compound; space group; theory; calculated band gap E_g [eV]
Ba4Nb2O9; P63/m; G0W0 with spin-orbit coupling; 5.65